First-principles data

crystal, system, method, remark, energy change on adsorption of the intact reactant (negative if bound) [eV]
α-cristobalite SiO₂(101) with a surface fluorine density of 4.9 nm⁻², "etch step (*O)2SiF2 + CF3(g) → (*O)SiF2• + *OCF3 (CF3• breaking the Si-O back bond, from the O side; once the site has reacted with 1 HF), lateral cell size: 1.63 nm²", HSE06-D3(BJ)//r2SCAN+rVV10 with a ωB97M-V cluster correction, not checked against measurements, -0.16